Simulation summary

At the DD-RSH-CAM level, the point defect O_{i} in monoclinic V2O3(SeO4)2 (#15) shows a transition level ε(+2/0) measured from the VBM of 2.87 eV and a transition level ε(+2/0) measured down from the CBM of 2.57 eV. At the r2SCAN with HSE06 band edges level, Sb on Te's site in Zn2Te3O8 (C2/c) (site 8f at 0.14 0.2 0.05) shows a transition level ε(+1/0) measured from the VBM of 1.50 eV, a transition level ε(+1/0) measured down from the CBM of 3.26 eV, a transition level ε(0/-1) measured from the VBM of 1.58 eV and a transition level ε(0/-1) measured down from the CBM of 3.17 eV. According to DD-RSH-CAM, the point defect V_{F} in monoclinic Sr3B6O11F2 (#4) (crystallographic site 2a located at 0.34, 0.44, 0.9) (remark: further charges may be stable) has a transition level ε(+1/0) measured from the VBM of 6.84 eV, a transition level ε(+1/0) measured down from the CBM of 2.98 eV, a transition level ε(0/-1) measured from the VBM of 8.20 eV and a transition level ε(0/-1) measured down from the CBM of 1.62 eV. According to HSE06 hybrid DFT, Se_{As}–B_{Ga} in ZB gallium arsenide (remark: at or just beyond a band edge in HSE06) has a transition level ε(+1/0) measured from the VBM of 1.40 eV and a transition level ε(+1/0) measured down from the CBM of -0.05 eV. At the r2SCAN with HSE06 band edges level, the point defect V_{F} in cubic YInF6 (#225) shows a transition level ε(+1/0) measured from the VBM of 5.89 eV, a transition level ε(+1/0) measured down from the CBM of 2.41 eV, a transition level ε(0/-1) measured from the VBM of 6.29 eV and a transition level ε(0/-1) measured down from the CBM of 2.00 eV. According to r2SCAN with HSE06 band edges, the point defect La_{Ba} in monoclinic Ba2WO3F4 (#9) (crystallographic site 4a located at 0, 0.12, 0) (remark: further charges may be stable) has a transition level ε(+1/0) measured from the VBM of 4.28 eV and a transition level ε(+1/0) measured down from the CBM of 1.02 eV. At the HSE06 hybrid DFT level, Ag on Cd's site in RbCdCl3 (Pnma) shows a transition level ε(+1/0) measured from the VBM of 0.58 eV, a transition level ε(+1/0) measured down from the CBM of 4.53 eV, a transition level ε(0/-1) measured from the VBM of 1.93 eV and a transition level ε(0/-1) measured down from the CBM of 3.19 eV. At the r2SCAN with HSE06 band edges level, the point defect N_{S} in orthorhombic lanthanum disulfide (4c site (0.1, 0.25, 0.66)) shows a transition level ε(+1/0) measured from the VBM of 0.13 eV, a transition level ε(+1/0) measured down from the CBM of 1.17 eV, a transition level ε(0/-1) measured from the VBM of 1.04 eV and a transition level ε(0/-1) measured down from the CBM of 0.26 eV. According to r2SCAN with HSE06 band edges, the point defect H_{i} in wolframite-type indium niobate (remark: further charges may be stable) has a transition level ε(+1/0) measured from the VBM of 4.15 eV and a transition level ε(+1/0) measured down from the CBM of 0.65 eV. According to r2SCAN with HSE06 band edges, the point defect Sb_{Mg} in wurtzite-derived Mg2SbN3 (#36) (remark: further charges may be stable) has a transition level ε(+3/+2) measured from the VBM of 1.42 eV, a transition level ε(+3/+2) measured down from the CBM of 1.28 eV, a transition level ε(+2/+1) measured from the VBM of 1.63 eV, a transition level ε(+2/+1) measured down from the CBM of 1.07 eV, a transition level ε(+1/0) measured from the VBM of 2.66 eV and a transition level ε(+1/0) measured down from the CBM of 0.04 eV. At the DD-RSH-CAM level, Ni on Cu's site in delafossite CuGaO2 (R-3m) shows a transition level ε(+1/0) measured from the VBM of 2.18 eV and a transition level ε(+1/0) measured down from the CBM of 0.99 eV. According to PBE0, Mg_{In}–Al_{In} in bixbyite indium oxide (remark: the host may rearrange around Al_In–Mg_In(+1)) has a transition level ε(+1/0) measured from the VBM of 0.83 eV. According to DD-RSH-CAM, the point defect Se_{P} in monoclinic IrSbP (#14) (remark: further charges may be stable) has a transition level ε(+1/-1) measured from the VBM of 0.74 eV and a transition level ε(+1/-1) measured down from the CBM of 0.48 eV. According to r2SCAN with HSE06 band edges, the point defect La_{Ba} in α-BaZn2As2 (#62) (remark: further charges may be stable) has a transition level ε(+1/0) measured from the VBM of 0.77 eV and a transition level ε(+1/0) measured down from the CBM of 0.01 eV. According to r2SCAN with HSE06 band edges, the point defect N_{O} in CaCl2-type platinum dioxide has a transition level ε(+1/0) measured from the VBM of 0.77 eV, a transition level ε(+1/0) measured down from the CBM of 1.27 eV, a transition level ε(0/-1) measured from the VBM of 1.94 eV and a transition level ε(0/-1) measured down from the CBM of 0.10 eV. According to HSE06 hybrid DFT, the point defect Y_{i} in rhombohedral YBiO3 (#161) has a transition level ε(+3/+1) measured from the VBM of 2.61 eV and a transition level ε(+3/+1) measured down from the CBM of 1.69 eV.